First-principles data

r2SCAN+rVV10 gives Ca6GaBi2 in P-62m a maximum local magnetic moment of 0.07 Bohr magnetons, a saturation magnetic polarisation Js of 0.04 T, a magnitude of the spin polarization at the Fermi level of 99 % and an energy change from FM to the most stable non-FM ordering of 13.3 meV per magnetic atom.
r2SCAN predicts that Zr6CuPb in Fm-3m has a total magnetic moment per atom of 0.00 μB per atom.
r2SCAN+U predicts that Ca7Mn3F20 in R-3m has a ρ of 3.56 g/cm³ and a signed distance to the hull of all other phases (positive above) of 14 meV atom⁻¹.
PBE predicts that chalcopyrite-type CuPN2 has a theoretical direct gap Eg^dir of 2.06 eV.
r2SCAN predicts that Ag2AuIn4Pb2 in I4/mmm has a ΔEf of -0.09 eV per atom.
LDA against the same mixture gives Sc4N2S3 in C2/m (compare: mixture) a ΔE_LDA vs. competing-phase mixture of 61 meV atom⁻¹.
r2SCAN+rVV10 gives CsPbBr3 in P-1 a ρ of 4.81 g/cm³, a signed distance to the hull of all other phases (positive above) of 44 meV atom⁻¹ and an E_coh of 3.11 eV per atom. In the lab, CsPbBr3 (orthorhombic, Pnma) shows a density of 4.86 g/cm³.
r2SCAN+U gives FeO2 in I4_1/amd a ρ of 4.16 g/cm³.
r2SCAN predicts that CeNCl in P4/nmm has a bulk modulus K of 76 GPa.
r2SCAN predicts that Ba2SrMoO6 in R-3 has a ρ of 5.83 g/cm³ and an E_coh of 5.72 eV per atom.
HSE06 predicts that NaGaSi2O6 in C2/c has a theoretical bandgap of 6.45 eV.
r2SCAN predicts that Ce2Ni3RuAl2 in P3m1 has a ρ of 7.46 g/cm³, a signed distance to the hull of all other phases (positive above) of 121 meV atom⁻¹, an E_coh of 4.88 eV per atom and a DOS at EF of 0.84 per eV per atom.
PBE predicts that ZrWZn in P-4m2 has a total magnetic moment per atom of 0.00 μB per atom.
r2SCAN+U gives Li2LaNiO4 in I-42m a mass loss as O2 in the first decomposition step of 2.3 %.
r2SCAN gives ThNi4Zn in F-43m a ΔEf of -0.37 eV per atom.
HSE06 predicts that BrF in Cmc2_1 has a theoretical direct gap Eg^dir of 2.76 eV.
PBE predicts that LiNbRh2 in Fm-3m has a total magnetic moment per atom of 0.00 μB per atom.
r2SCAN predicts that Tc3Rh in P63/mmc has a ρ of 11.73 g/cm³, a signed distance to the hull of all other phases (positive above) of -76 meV atom⁻¹, an E_coh of 6.23 eV per atom and a DOS at EF of 0.88 per eV per atom.
r2SCAN predicts that PbGeF6 in P-1 has a V/N of 12.8 Å³ per atom.
PBE gives TiGe2O6 in C2 a theoretical bandgap of 4.01 eV.
r2SCAN+rVV10 gives Cs2NaUBr6 in Fm-3m a ρ of 4.49 g/cm³, a signed distance to the hull of all other phases (positive above) of 10 meV atom⁻¹ and an E_coh of 3.67 eV per atom.
r2SCAN predicts that TiNb3Re4C2 in P4mm has a V/N of 13.9 Å³ per atom.
r2SCAN+U predicts that KCoVO4 in I-4 has a ρ of 2.81 g/cm³.
PBEsol+DMFT at 600 K with a fixed double counting, paramagnetic predicts that ThCo3Zn2 in P6/mmm (double counting: fixed, kelvin: 600) has a DMFT gap in the paramagnetic phase of 0.0 eV, a m*/m_DFT from DMFT of 1.9, an electronic specific heat coefficient γ per formula unit from dynamical mean-field theory of 32.9 mJ/(mol K²), a largest PM-state long-lived site magnetic moment along one axis calculated with DMFT of 0.5 Bohr magnetons and a maximum instantaneous local moment along a single axis (DMFT) of 1.51 Bohr magnetons.